Calculated properties

LAK on r2SCAN geometries run on amorphous indium gallium oxide with an atomic In:Ga ratio of 1:2, Ga atom (neighbours O at 1.85, 1.90, 2.04, 2.30 and 2.32 Å; H at 1.62 Å; nearest metal In at 2.96 Å; 1.62 Å from the defect) at interstitial H (charge -1; as H on metal; nearest metals Ga at 1.6 Å, In at 2.1 Å, Ga at 2.8 Å, Ga at 2.8 Å and Ga at 2.8 Å) (remark: such values missed their lab check; a learned potential made the glass; usually not the lowest form at this charge) finished: quadrupole interaction constant C_Q of the ⁷¹Ga nucleus = -32.5 MHz, quadrupole asymmetry parameter η = 0.66
transition-state theory on RPBE//r2SCAN+rVV10 run on otherwise uncovered (110) surface of InSb, reaction AsH3(g) + Cl* → AsH2* + HCl(g) (exchange with a surface group; the molecule's H atom bonds to the surface group's Cl atom, and the rest of the molecule stays on the surface) at a surface In atom, H on an adjacent Sb, 1.80 nm² surface cell (remark: not checked against measurements; a higher saddle may lie on the way; the barrier may be largely the molecule's release from another site) finished: log10(rate/s⁻¹) per free site from the gas at 1 Torr, 300 °C = -11.3, log10(rate/s⁻¹) per free site from the gas at 1 Torr, 400 °C = -9.1, log10(rate/s⁻¹) per free site from the gas at 1 Torr, 500 °C = -7.5
rev-vdW-DF2 run on the reaction Ni(CH2CHCH2)2* → Ni(CH2CHCH2)* + CH2CHCH2* on Ni/Si-terminated NiSi(111) precovered with 5.2 Cl per nm², 1.16 nm² cell (remark: this method missed its lab check on clean surfaces' barriers; the layer rearranges into a higher form than its reference, and a lower one may exist; the search may have missed a lower arrangement of the layer) finished: ETS − EIS, with the adsorbed reactant as initial state = 0.15 eV, ETS − E(gas-phase reactant) = -1.53 eV
rev-vdW-DF2 run on H–Si(100)(2×1) with one Si–H bond per dimer atom, band of the bend of SiH bonded to three Si (8 modes per cell) at the reacting site before the step Si-H* + RuCp2 → Si-Ru(C5H5)* + CpH, 1.2 nm² supercell (remark: not checked against measurements) finished: surface-normal component of the infrared intensity per cell = 0.9 km/mol
r2SCAN run on TiAl (titanium aluminide) (P4/mmm, no. 123), one Br atom captured by the Al monovacancy, Br adjacent to 8 Ti and 4 Al, including the cost of creating the Al vacancy, relative to gas-phase Br2 and pure aluminum (remark: not checked against measurements; run without spin, though r2SCAN would give the crystal moments) finished: E_sol (no ZPE) = 2.30 eV, solution energy E_sol including zero-point energy = 2.31 eV
RPBE ΔSCF on r2SCAN+rVV10 geometries run on clean TiN(100) slab, Cl atom (in Cl3Si; bonded to Si, and to Ti of the surface; one of 2 alike) of the adsorbed product of the step SiCl3* → SiCl2* + Cl* (earlier: Si2Cl6 dissociates at its bond to SiCl3; SiCl3 = trichlorosilyl), areal coverage of 0.86 per square nanometer (remark: not checked against measurements; the program warned about the relaxation's electronic state; the product may have lower forms) finished: ΔBE(Cl 2p3/2) vs. Cl bonded to Si in Si2Cl6(g) (adsorbate-free surface work function Φ added) = -4.01 eV
RPBE//r2SCAN+rVV10 run on InP(110) surface carrying 12.2 adsorbed hydrogen atoms per nm², with no adsorbates beforehand, reaction 1/2 H2(g) → H(surface), surface unit cell of 1.47 nm² (remark: r2SCAN+rVV10 missed its lab check on metals; a rebuilt layer, which a real surface needn't reach) finished: incremental reaction energy, averaged from 10.9 per nm² up to this coverage = 0.39 eV
rev-vdW-DF2 run on bilayer of GaSe-type GaInS2 (S-Ga-In-S from the bottom) on GaSe in AbbA BccB stacking, sites labeled bottom to top, uppercase for anions and lowercase for cations, strained to the same lattice parameter (remark: not checked against measurements; sensitive to the choice of valence shells) finished: d_int (distance between the layers' facing atomic planes) = 3.127 Å